First-principles data

HSE06 run on trigonal CuNaBrI(11-20) [#156], 10.8 Å thick layer finished: surface energy = 0.09 J/m2
r2SCAN run on monoclinic Ni2Pt4Fe3(100) [#12], 15.7 Å thick layer finished: surface energy = 2.16 J/m2
MACE-MPA-0 (machine-learned potential) run on trigonal Bi2AcLi2Rb(11-20) [#164], 9.8 Å thick layer finished: surface energy = 0.46 J/m2
PET-OMat-S (machine-learned potential) run on tetragonal Co2SrGeP(100) [#107], 7.5 Å thick layer finished: surface energy = 1.14 J/m2
r2SCAN run on hexagonal NiRhP(10-10) [#189], 10.2 Å thick layer finished: surface energy = 1.65 J/m2
HSE06 run on trigonal La3Te2S(11-20) [#164], 8.6 Å thick layer (remark: doubtful: it includes the strain energy of another functional's geometry) finished: surface energy = 0.77 J/m2
PET-OMat-S (machine-learned potential) run on cubic AlPtTa(110) [#216], 6.4 Å thick layer finished: surface energy = 2.19 J/m2
PBEsol run on Zr3CoGe2 [Pnma], (100) surface, 16.0 Å film finished: surface energy = 1.82 J/m2
SevenNet-l3i5 (machine-learned potential) run on cubic AlAu2Zr(110) [#225], 7.0 Å thick layer finished: surface energy = 1.03 J/m2
optPBE-vdW run on trigonal Ni2RhTe6(11-20) [#162], 10.1 Å thick layer (remark: doubtful: it includes the strain energy of another functional's geometry) finished: surface energy = 0.65 J/m2
PBEsol run on orthorhombic MnCr5Ta6(001) [#71], 6.5 Å thick layer finished: surface energy = 3.19 J/m2
r2SCAN run on tetragonal ZnAgSr2(110) [#123], 5.4 Å thick layer finished: surface energy = 0.55 J/m2